First-principles data

HSE06 with spin–orbit coupling predicts that the AlGaN (Al content 12.5%)/gallium nitride heterojunction, coherently strained to (10−10)-oriented GaN has a conduction band step from Al0.125Ga0.875N to GaN of -0.124 eV, a calculated band gap E_g of Al0.125Ga0.875N of 3.42 eV and a calculated band gap E_g of GaN of 3.22 eV.
HSE06 with spin–orbit coupling gives the In0.25Ga0.75As0.1875Sb0.8125/aluminum antimonide heterojunction, coherently strained to (001)-oriented GaSb a conduction band step from In0.25Ga0.75As0.1875Sb0.8125 to AlSb of 0.734 eV, a valence band step from AlSb to In0.25Ga0.75As0.1875Sb0.8125 of 0.387 eV, a calculated band gap E_g of In0.25Ga0.75As0.1875Sb0.8125 of 0.335 eV and a calculated band gap E_g of AlSb of 1.46 eV.
HSE06 with spin–orbit coupling gives the InGaN (In content 12.5%)/InGaN (In content 25%) heterojunction, coherently strained to (0001)-oriented In0.25Ga0.75N a conduction band step from In0.125Ga0.875N to In0.25Ga0.75N of -0.247 eV, a calculated band gap E_g of In0.125Ga0.875N of 2.59 eV and a calculated band gap E_g of In0.25Ga0.75N of 2.26 eV.
HSE06 with spin–orbit coupling predicts that the InGaAs (In content 18.75%)/AlGaAs (Al content 18.75%) heterojunction, coherently strained to (001)-oriented GaAs has a conduction band step from In0.1875Ga0.8125As to Al0.1875Ga0.8125As of 0.314 eV, a valence band step from Al0.1875Ga0.8125As to In0.1875Ga0.8125As of 0.186 eV, a calculated band gap E_g of In0.1875Ga0.8125As of 1.03 eV and a calculated band gap E_g of Al0.1875Ga0.8125As of 1.53 eV.
HSE06 with spin–orbit coupling gives the In0.375Ga0.625As0.875Sb0.125/AlAsSb (Sb content 62.5%) heterojunction, coherently strained to (001)-oriented InP a conduction band step from In0.375Ga0.625As0.875Sb0.125 to AlAs0.375Sb0.625 of 0.845 eV, a valence band step from AlAs0.375Sb0.625 to In0.375Ga0.625As0.875Sb0.125 of 0.0667 eV, a calculated band gap E_g of In0.375Ga0.625As0.875Sb0.125 of 0.502 eV and a calculated band gap E_g of AlAs0.375Sb0.625 of 1.41 eV.
HSE06 with spin–orbit coupling predicts that In0.4375Ga0.5625As/In0.5Al0.5As0.6875Sb0.3125 on In0.375Al0.625As(001) has a conduction band step from In0.4375Ga0.5625As to In0.5Al0.5As0.6875Sb0.3125 of 0.582 eV, a valence band step from In0.5Al0.5As0.6875Sb0.3125 to In0.4375Ga0.5625As of -0.284 eV, a calculated band gap E_g of In0.4375Ga0.5625As of 0.719 eV and a calculated band gap E_g of In0.5Al0.5As0.6875Sb0.3125 of 1.02 eV.
HSE06 with spin–orbit coupling predicts that the In0.5Ga0.5As0.0625Sb0.9375/InAlSb (In content 12.5%) heterojunction, coherently strained to (001)-oriented In0.125Al0.875Sb has a conduction band step from In0.5Ga0.5As0.0625Sb0.9375 to In0.125Al0.875Sb of 0.819 eV, a valence band step from In0.125Al0.875Sb to In0.5Ga0.5As0.0625Sb0.9375 of 0.430 eV, a calculated band gap E_g of In0.5Ga0.5As0.0625Sb0.9375 of 0.239 eV and a calculated band gap E_g of In0.125Al0.875Sb of 1.49 eV.
a dielectric-dependent hybrid with spin–orbit coupling gives the La0.5Bi0.5ScO3/NaTa0.5Sb0.5O3 heterojunction, coherently strained to (001)-oriented GdScO3 (remark: this method failed a lab check: barrier for electrons) a conduction band step from La0.5Bi0.5ScO3 to NaTa0.5Sb0.5O3 of -0.177 eV.
a dielectric-dependent hybrid with spin–orbit coupling predicts that NaSbO3/NaTaO3 on SrTiO3(001) (remark: this method failed a lab check: barrier for electrons) has a conduction band step from NaSbO3 to NaTaO3 of 1.51 eV.
HSE06 with spin–orbit coupling predicts that the In0.1875Ga0.8125As0.25Sb0.75/In0.1875Al0.75Ga0.0625As0.1875Sb0.8125 heterojunction, coherently strained to (001)-oriented GaSb has a conduction band step from In0.1875Ga0.8125As0.25Sb0.75 to In0.1875Al0.75Ga0.0625As0.1875Sb0.8125 of 0.804 eV, a valence band step from In0.1875Al0.75Ga0.0625As0.1875Sb0.8125 to In0.1875Ga0.8125As0.25Sb0.75 of 0.323 eV, a calculated band gap E_g of In0.1875Ga0.8125As0.25Sb0.75 of 0.313 eV and a calculated band gap E_g of In0.1875Al0.75Ga0.0625As0.1875Sb0.8125 of 1.44 eV.
HSE06 with spin–orbit coupling predicts that the Si0.625Ge0.3125Sn0.0625/SiGe (Ge content 28.125%) heterojunction, coherently strained to (001)-oriented Si0.75Ge0.25 has a conduction band step from Si0.625Ge0.3125Sn0.0625 to Si0.71875Ge0.28125 of -0.0210 eV, a valence band step from Si0.71875Ge0.28125 to Si0.625Ge0.3125Sn0.0625 of 0.249 eV, a calculated band gap E_g of Si0.625Ge0.3125Sn0.0625 of 0.788 eV and a calculated band gap E_g of Si0.71875Ge0.28125 of 1.02 eV.
a dielectric-dependent hybrid with spin–orbit coupling gives CaZrO3/NaSbO3 on SrTiO3(001) (remark: this method failed a lab check: barrier for electrons) a conduction band step from CaZrO3 to NaSbO3 of -3.40 eV.
HSE06 with spin–orbit coupling gives the GaAsSb (Sb content 43.75%)/AlGaAs (Al content 50%) heterojunction, coherently strained to (001)-oriented AlAs0.75Sb0.25 a conduction band step from GaAs0.5625Sb0.4375 to Al0.5Ga0.5As of 0.261 eV, a valence band step from Al0.5Ga0.5As to GaAs0.5625Sb0.4375 of 0.623 eV, a calculated band gap E_g of GaAs0.5625Sb0.4375 of 0.796 eV and a calculated band gap E_g of Al0.5Ga0.5As of 1.68 eV.
HSE06 with spin–orbit coupling predicts that the InGaAs (In content 37.5%)/In0.5Al0.5As0.0625P0.9375 heterojunction, coherently strained to (001)-oriented In0.5Al0.5As0.0625P0.9375 has a conduction band step from In0.375Ga0.625As to In0.5Al0.5As0.0625P0.9375 of 0.514 eV, a valence band step from In0.5Al0.5As0.0625P0.9375 to In0.375Ga0.625As of 0.846 eV, a calculated band gap E_g of In0.375Ga0.625As of 0.804 eV and a calculated band gap E_g of In0.5Al0.5As0.0625P0.9375 of 2.16 eV.
a dielectric-dependent hybrid with spin–orbit coupling gives β-In0.5Ga1.5O3/β-Ga2O3 on β-In0.25Ga1.75O3(010) a conduction band step from β-In0.5Ga1.5O3 to β-Ga2O3 of 0.398 eV, a calculated band gap E_g of β-In0.5Ga1.5O3 of 4.45 eV and a calculated band gap E_g of β-Ga2O3 of 4.86 eV.
HSE06 with spin–orbit coupling gives In0.0625Al0.9375As/In0.5Al0.5As on InP(001) a conduction band step from In0.0625Al0.9375As to In0.5Al0.5As of -0.156 eV, a valence band step from In0.5Al0.5As to In0.0625Al0.9375As of -0.0741 eV, a calculated band gap E_g of In0.0625Al0.9375As of 1.66 eV and a calculated band gap E_g of In0.5Al0.5As of 1.43 eV.
HSE06 with spin–orbit coupling predicts that the In0.25Ga0.75As0.3125P0.6875/In0.125Al0.875As0.125P0.875 heterojunction, coherently strained to (001)-oriented GaAs has a conduction band step from In0.25Ga0.75As0.3125P0.6875 to In0.125Al0.875As0.125P0.875 of -0.295 eV, a valence band step from In0.125Al0.875As0.125P0.875 to In0.25Ga0.75As0.3125P0.6875 of 0.520 eV, a calculated band gap E_g of In0.25Ga0.75As0.3125P0.6875 of 1.71 eV and a calculated band gap E_g of In0.125Al0.875As0.125P0.875 of 1.93 eV.
a dielectric-dependent hybrid with spin–orbit coupling predicts that SrGeO3/CaZrO3 on SrTiO3(001) (remark: this method failed a lab check: barrier for electrons) has a conduction band step from SrGeO3 to CaZrO3 of 3.69 eV.
HSE06 with spin–orbit coupling gives In0.5Ga0.5As0.9375Sb0.0625/GaAs0.375Sb0.625 on InP(001) a conduction band step from In0.5Ga0.5As0.9375Sb0.0625 to GaAs0.375Sb0.625 of 0.496 eV, a valence band step from GaAs0.375Sb0.625 to In0.5Ga0.5As0.9375Sb0.0625 of -0.411 eV, a calculated band gap E_g of In0.5Ga0.5As0.9375Sb0.0625 of 0.562 eV and a calculated band gap E_g of GaAs0.375Sb0.625 of 0.648 eV.
HSE06 with spin–orbit coupling predicts that the In0.3125Ga0.6875As0.75Sb0.25/In0.0625Al0.8125Ga0.125As0.625Sb0.375 heterojunction, coherently strained to (001)-oriented InP has a conduction band step from In0.3125Ga0.6875As0.75Sb0.25 to In0.0625Al0.8125Ga0.125As0.625Sb0.375 of 0.772 eV, a valence band step from In0.0625Al0.8125Ga0.125As0.625Sb0.375 to In0.3125Ga0.6875As0.75Sb0.25 of 0.318 eV, a calculated band gap E_g of In0.3125Ga0.6875As0.75Sb0.25 of 0.495 eV and a calculated band gap E_g of In0.0625Al0.8125Ga0.125As0.625Sb0.375 of 1.58 eV.
HSE06 with spin–orbit coupling predicts that the In0.25Ga0.75As0.125Sb0.875/In0.5Al0.5As0.625Sb0.375 heterojunction, coherently strained to (001)-oriented GaSb has a conduction band step from In0.25Ga0.75As0.125Sb0.875 to In0.5Al0.5As0.625Sb0.375 of 0.100 eV, a valence band step from In0.5Al0.5As0.625Sb0.375 to In0.25Ga0.75As0.125Sb0.875 of 0.493 eV, a calculated band gap E_g of In0.25Ga0.75As0.125Sb0.875 of 0.361 eV and a calculated band gap E_g of In0.5Al0.5As0.625Sb0.375 of 0.954 eV.
HSE06 with spin–orbit coupling predicts that the CdS0.375Se0.5625Te0.0625/Zn0.625Cd0.375Se0.375Te0.625 heterojunction, coherently strained to (001)-oriented ZnTe has a conduction band step from CdS0.375Se0.5625Te0.0625 to Zn0.625Cd0.375Se0.375Te0.625 of 0.645 eV, a valence band step from Zn0.625Cd0.375Se0.375Te0.625 to CdS0.375Se0.5625Te0.0625 of -0.573 eV, a calculated band gap E_g of CdS0.375Se0.5625Te0.0625 of 1.43 eV and a calculated band gap E_g of Zn0.625Cd0.375Se0.375Te0.625 of 1.50 eV.
HSE06 with spin–orbit coupling gives the SiGe (Ge content 81.25%)/silicon heterojunction, coherently strained to (001)-oriented Si0.5Ge0.5 a conduction band step from Si0.1875Ge0.8125 to Si of -0.610 eV, a valence band step from Si to Si0.1875Ge0.8125 of 0.590 eV, a calculated band gap E_g of Si0.1875Ge0.8125 of 0.812 eV and a calculated band gap E_g of Si of 0.793 eV.
HSE06 with spin–orbit coupling predicts that In0.125Al0.3125Ga0.5625As/ZnSe0.8125Te0.1875 on Ge(110) (remark: this method failed a lab check: barrier for electrons) has a conduction band step from In0.125Al0.3125Ga0.5625As to ZnSe0.8125Te0.1875 of -0.0678 eV.